Simulation summary

compound; space group; theory; result
Sc₈NSe₄S₃; R3̄m; r²SCAN; "dNN(Sc–N) 2.31 Å; dNN(Sc–S) 2.53 Å; dNN(Sc–Se) 2.72 Å"
ScYS; Pmmn; r²SCAN; "dNN(Sc–S) 2.55 Å; dNN(Y–S) 2.71 Å"
C₁₇H₁₇ClN₂O₂; Pc; r2SCAN+rVV10; dNN(C–Cl) 1.74 Å
AlIn₂Ba₈; Immm; r²SCAN; "smallest barium–barium separation d_min 3.55 Å; dNN(Ba–In) 3.66 Å; dNN(Ba–Al) 3.75 Å"
IrAg₂LiF₈; P2/m; r2SCAN+rVV10; "dNN(Li–F) 1.80 Å; dNN(Ir–F) 1.92 Å; dNN(Ag–F) 2.20 Å"
Zn₄Ni₂Ca₃; C2/m; r²SCAN; "dNN(Ni–Zn) 2.38 Å; dNN(Ca–Ni) 2.91 Å; dNN(Ca–Zn) 3.08 Å"
Mg2Cu3Ge; R-3m; r²SCAN; "dNN(Cu–Ge) 2.47 Å; dNN(Mg–Cu) 2.90 Å"
PtRuScY; P4mm; r²SCAN; "dNN(Sc–Ru) 2.79 Å; dNN(Sc–Pt) 2.86 Å; dNN(Y–Ru) 2.94 Å"
MnLaGe₂; Cmcm; r²SCAN; "smallest germanium–germanium separation d_min 2.50 Å; dNN(Mn–Ge) 2.54 Å; dNN(La–Ge) 3.25 Å"
Np₂UCs₂Se₆; C2/m; r2SCAN+rVV10; "dNN(U–Se) 2.86 Å; dNN(Np–Se) 2.93 Å; dNN(Cs–Se) 3.61 Å"
RbLiZnS2; I-4m2; r²SCAN; "dNN(Li–S) 2.39 Å; dNN(Zn–S) 2.39 Å; dNN(Rb–S) 3.50 Å"
Sn₃ZnAu₄Ca₂; P4̄m2; r²SCAN; "dNN(Au–Sn) 2.64 Å; dNN(Au–Zn) 2.70 Å; dNN(Ca–Sn) 3.42 Å"
Ag2PS3; P212121; r²SCAN; "dNN(P–S) 2.01 Å; dNN(Ag–S) 2.52 Å"
AgBiO₅Se; C2/c; r²SCAN; "dNN(Se–O) 1.65 Å; dNN(Ag–O) 2.13 Å; dNN(Bi–O) 2.22 Å"
Sc2ZnS; Cmcm; r²SCAN; "dNN(Sc–S) 2.52 Å; smallest zinc–zinc separation d_min 2.55 Å"
KBOF₂; P2₁/c; r²SCAN; "dNN(B–O) 1.42 Å; dNN(B–F) 1.45 Å; dNN(K–F) 2.65 Å; dNN(K–O) 2.65 Å"
Mg₂Li₂RbF₇; I4/mmm; r²SCAN; "dNN(Mg–F) 1.97 Å; dNN(Li–F) 2.01 Å; dNN(Rb–F) 2.83 Å"
Ga₅Ru₂Ba₂; P4/mmm; r²SCAN; "dNN(Ru–Ga) 2.34 Å; dNN(Ba–Ga) 3.36 Å"
TbB₃O₆; Pbcn; r²SCAN; "dNN(B–O) 1.33 Å; dNN(Tb–O) 2.35 Å"
Y₆CaSe₈; Fm3̄m; r2SCAN+rVV10; "dNN(Y–Se) 2.86 Å; dNN(Ca–Se) 2.91 Å"
CuMn₃Ti₄; Pmmm; r²SCAN; "dNN(Ti–Mn) 2.61 Å; dNN(Ti–Cu) 2.64 Å"
AgTl₂AsCl₆; I4/m; r2SCAN+rVV10; "dNN(As–Cl) 2.49 Å; dNN(Ag–Cl) 2.62 Å; dNN(Tl–Cl) 3.26 Å"
Ni₃Zr₂Ge; P6₃/mmc; r²SCAN; "dNN(Ni–Ge) 2.46 Å; dNN(Zr–Ni) 2.78 Å"
Ti5TaAl2; Pbam; r²SCAN; "dNN(Ti–Al) 2.85 Å; dNN(Ti–Ta) 2.85 Å; smallest titanium–titanium separation d_min 2.86 Å"